Calculated properties

Crystal & Space group & Functional & Result \\
\hline
SrZr$_{2}$Pt$_{2}$ & I4/mmm & r²SCAN & imaginary part of the interband dielectric function at 3 eV 8.2; imaginary part of the interband dielectric function at 5 eV 11 \\
Sc$_{2}$SnSe & Pmmn & r²SCAN & imaginary part of the interband dielectric function at 3 eV 11; imaginary part of the interband dielectric function at 5 eV 7.8 \\
ThCd$_{2}$Sn & P4/mmm & r²SCAN & imaginary part of the interband dielectric function at 3 eV 8.4; imaginary part of the interband dielectric function at 5 eV 11 \\
PrRe$_{4}$Si$_{2}$ & Cmmm & r²SCAN & imaginary part of the interband dielectric function at 3 eV 19; imaginary part of the interband dielectric function at 5 eV 15 \\
Zr$_{3}$Cu & Imm2 & r²SCAN & imaginary part of the interband dielectric function at 3 eV 15; imaginary part of the interband dielectric function at 5 eV 8.6 \\
Sc$_{2}$Pd$_{3}$Ag$_{3}$ & P6$_{3}$/mmc & r²SCAN & imaginary part of the interband dielectric function at 3 eV 14; imaginary part of the interband dielectric function at 5 eV 5.6 \\
MgRu$_{6}$P$_{4}$ & P$\bar{6}$m2 & r²SCAN & imaginary part of the interband dielectric function at 3 eV 14; imaginary part of the interband dielectric function at 5 eV 13 \\
Co$_{2}$NiInN & P4/mmm & r²SCAN & imaginary part of the interband dielectric function at 3 eV 12; imaginary part of the interband dielectric function at 5 eV 15 \\
Pt$_{6}$Cu$_{5}$Si & Cmmm & r²SCAN & imaginary part of the interband dielectric function at 0.5 eV 48; imaginary part of the interband dielectric function at 0.75 eV 35; imaginary part of the interband dielectric function at 1 eV 26; imaginary part of the interband dielectric function at 1.25 eV 22; imaginary part of the interband dielectric function at 1.5 eV 21; imaginary part of the interband dielectric function at 2 eV 19 \\
Y$_{3}$Te$_{2}$S & I4/mmm & r²SCAN+rVV10 & imaginary part of the interband dielectric function at 3 eV 3.1; imaginary part of the interband dielectric function at 5 eV 9.3 \\
LaPd2Bi2 & P21/m & r²SCAN+rVV10 & imaginary part of the interband dielectric function at 0.5 eV 77; imaginary part of the interband dielectric function at 0.75 eV 44; imaginary part of the interband dielectric function at 1 eV 25; imaginary part of the interband dielectric function at 1.25 eV 17; imaginary part of the interband dielectric function at 1.5 eV 15; imaginary part of the interband dielectric function at 2 eV 16 \\
ScGeO & P4/nmm & r²SCAN & imaginary part of the interband dielectric function at 0.5 eV 12; imaginary part of the interband dielectric function at 0.75 eV 2.2; imaginary part of the interband dielectric function at 1 eV 0.78; imaginary part of the interband dielectric function at 1.25 eV 0.40; imaginary part of the interband dielectric function at 1.5 eV 3.2; imaginary part of the interband dielectric function at 2 eV 16 \\